Computed values

Task: estimate the DFT (r2SCAN) result for CaPdCu4 (space group F-43m) (on the lattice of CaPdAg4).
Answer: density of states within about 0.2 eV of the Fermi level 0.336 states/eV per atom

Task: estimate the DFT (PBEsol) result for CaPdAl6 (space group P4/mmm, tetragonal).
Answer: density of states within about 0.2 eV of the Fermi level 0.297 states/eV per atom, shear modulus (Hill average) 37.81 GPa, Young's modulus (Hill average) 97.96 GPa, elastic constant C11 129.7 GPa, elastic constant C12 37.96 GPa and elastic constant C13 65.51 GPa

Q: What does AM05 give for YSi2 (space group P6/mmm, hexagonal) (+2.4% [1-100] uniaxial strain)?
A: The density of states within about 0.2 eV of the Fermi level is 0.537 states/eV per atom and the mean Fermi velocity is 6.948 10⁵ m/s.

Q: What does rVV10 give for TaMn4Ru (space group F-43m, cubic) (+2% isotropic strain within the (111) plane)?
A: The density of states within about 0.2 eV of the Fermi level is 1.113 states/eV per atom, the energy relative to the unstrained cell is 14.06 meV/atom and the mean in-plane stress, positive in tension is 8.890 GPa.

Task: estimate the PBEsol+SOC result for Ba2CrO4 (space group I4/mmm, tetragonal).
Answer: density of states within about 0.2 eV of the Fermi level 0.441 states/eV per atom, largest spin moment on one atom 1.842 μB and largest orbital moment on one atom, in size 0.035 μB

Task: estimate the BEEF-vdW result for TiMoSe4 (space group P-6m2, hexagonal).
Answer: density of states within about 0.2 eV of the Fermi level 0.243 states/eV per atom

Q: What does HISS give for NbMo2 (space group Cmmm, orthorhombic) (in the unit cell of WMo2)?
A: The density of states within about 0.2 eV of the Fermi level is 0.392 states/eV per atom.

Task: estimate the PBEsol+SOC result for HfRuCoGa (space group F-43m, cubic).
Answer: density of states within about 0.2 eV of the Fermi level 0.130 states/eV per atom

Task: estimate the r²SCAN+rVV10 result for Hf3S2Se3Te (space group P3m1, trigonal).
Answer: density of states within about 0.2 eV of the Fermi level 0.167 states/eV per atom

Q: What does DFT (PBEsol) give for Li2RhIn (space group F-43m, cubic)?
A: The density of states within about 0.2 eV of the Fermi level is 0.355 states/eV per atom, the mean Fermi velocity is 7.544 10⁵ m/s, the Drude plasma energy (mean over directions) is 6.110 eV and the resistivity times mean free path, ρλ (mean over directions) is 10.59 10⁻¹⁶ Ω m².

Q: What does AM05 give for B20 NiSi (space group P213) (+2.4% uniaxial strain along [111], other dimensions held)?
A: The density of states within about 0.2 eV of the Fermi level is 0.340 states/eV per atom, the energy relative to the unstrained cell is 5.860 meV/atom and the uniaxial stress, positive in tension is 6.822 GPa.

Task: estimate the rVV10 result for ZrAuCl6 (space group P-1, triclinic).
Answer: density of states within about 0.2 eV of the Fermi level 0.588 states/eV per atom, shear modulus (Hill average) 11.72 GPa, Young's modulus (Hill average) 30.55 GPa and Poisson's ratio (Hill average) 0.303